DFT results

Crystal & Space group & Theory & Field gradient Vzz (Cr) [×10²¹ V/m²] & Field gradient's asymmetry (Cr) & Quadrupole coupling size (Cr) [MHz] & Highest NQR line (Cr) [MHz] \\
\hline
Cd4CrPaO8 & R3m & r²SCAN+U & -0.198 & 0.00 & 0.717 & 0.359 \\